Calculated properties

HSE gives trigonal LiRuF6 (space group P312) ((0001) in-plane biaxial strain of +2.4%) a largest spin moment on one atom of 1.894 μB, an energy relative to the unstrained cell of 2.374 meV/atom and a mean in-plane stress, positive in tension of 1.212 GPa. GGA-PBEsol gives trigonal AcCuSeO6 (space group P312) (remark: doubtful: two programs disagree under PBEsol) a largest spin moment on one atom of 0.908 μB.